First-principles data

When the reaction cyclo[CCCCHCH]* → CCHCHCC* on Sc/Si-terminated ScSi(010) (axes c < a < b) is calculated with rev-vdW-DF2 (remark: this method missed its lab check), the activation energy from the adsorbed reactant is 1.04 eV. When the reaction RhCp(CO)* → Rh(Cp)* + CO* on Al/Rh-terminated RhAl(110) is calculated with r2SCAN+rVV10//rev-vdW-DF2 (remark: the same calculation in rev-vdW-DF2 missed its lab check), the activation energy from the adsorbed reactant is 0.51 eV. When the reaction MoHCp(CO)* → MoH(CO)* + (Cp)* on Mo(110) is calculated with optB88-vdW//rev-vdW-DF2 (remark: the same calculation in rev-vdW-DF2 missed its lab check; the barrier may be too low, as DFT didn't follow the whole path; a much lower path may exist), the activation energy from the adsorbed reactant is 1.68 eV. When the elementary step *Al(N(CH3)3) → *Al + *N(CH3)3 over Ru(0001) is calculated with rev-vdW-DF2 (remark: this method missed its lab check), the activation energy from the adsorbed reactant is 1.13 eV. When *AlF3 → *AlF2 + *F on Al3Ti(110) (Al-terminated) is calculated with optB88-vdW//rev-vdW-DF2 (remark: the same calculation in rev-vdW-DF2 missed its lab check), the activation energy from the adsorbed reactant is 0.69 eV and the TS energy vs. gas-phase reactant is -1.48 eV. We ran r2SCAN+rVV10//rev-vdW-DF2 on MoOI3* → MoI3* + O* on the Si-terminated tetragonal MoSi2(112) surface (remark: the same calculation in rev-vdW-DF2 missed its lab check; the saddle has no imaginary mode on a rigid slab; further bonds break past the saddle) and found that its activation energy from the adsorbed reactant is 0.15 eV. We ran r2SCAN+rVV10//rev-vdW-DF2 on CH3CHCH* → CH3CCH* + H* on Ir(111) (remark: the same calculation in rev-vdW-DF2 missed its lab check) and found that its activation energy from the adsorbed reactant is 0.18 eV. We ran optB88-vdW//rev-vdW-DF2 on the elementary step H2* → 2H* on the W(110) surface (remark: the same calculation in rev-vdW-DF2 missed its lab check) and found that its activation energy from the adsorbed reactant is 0.06 eV and its TS energy vs. gas-phase reactant is -0.31 eV. When the reaction SiHOCH(CH2N(CH3)2)(CH3)* → dmap* + SiH* on Si-terminated NiSi2(111) (dmap: 1-dimethylamino-2-propoxide) is calculated with optB88-vdW//rev-vdW-DF2 (remark: the same calculation in rev-vdW-DF2 missed its lab check), the activation energy from the adsorbed reactant is 0.19 eV. We ran optB88-vdW//rev-vdW-DF2 on the reaction C2H2* → 2 CH* on Rh(111) precovered with 4.0 I per nm² (1.01 nm² cell) (remark: the same calculation in rev-vdW-DF2 missed its lab check on clean surfaces' barriers; only an estimate, as no saddle converged) and found that its activation energy from the adsorbed reactant is 0.57 eV and its activation energy of the reverse reaction from the separately adsorbed products is 0.97 eV. When the reaction Al(CH3CH(CH2)CH3)Cl2* → AlCl2* + CH3CH(CH2)CH3* on Al-terminated RuAl(100) is calculated with rev-vdW-DF2 (remark: this method missed its lab check), the activation energy from the adsorbed reactant is 1.13 eV and the TS energy vs. gas-phase reactant is -1.22 eV. When the reaction AlH3F* → AlH3* + F* on Al/Ir-terminated IrAl(110) is calculated with r2SCAN+rVV10//rev-vdW-DF2 (remark: the same calculation in rev-vdW-DF2 missed its lab check), the activation energy from the adsorbed reactant is 1.32 eV. We ran optB88-vdW//rev-vdW-DF2 on the reaction SiClF* → SiF* + Cl* on Si-terminated MnP-type RhSi(011) (axes b < a < c) (remark: the same calculation in rev-vdW-DF2 missed its lab check) and found that its activation energy from the adsorbed reactant is 0.37 eV. When the surface reaction CH2CHC* → CHCHC* + H* on the Ni-terminated δ-Ni2Si(100) surface (axes b < a < c) is calculated with r2SCAN+rVV10//rev-vdW-DF2 (remark: the same calculation in rev-vdW-DF2 missed its lab check), the activation energy from the adsorbed reactant is 0.97 eV. We ran rev-vdW-DF2 on the dissociation of adsorbed SiICH2CHCH2 into adsorbed SiCH2CHCH2 and I on the Ni/Si-terminated NiSi(111) surface (remark: this method missed its lab check; the surface itself rearranges; the saddle has no imaginary mode on a rigid slab) and found that its activation energy from the adsorbed reactant is 0.02 eV. When SiI2OCH(CH3)2(ads) → CH3CH(CH3)O(ads) + SiI2(ads) on C49-TiSi2(021) (Si termination, a < c < b) is calculated with RPBE//rev-vdW-DF2, the activation energy from the adsorbed reactant is 0.57 eV.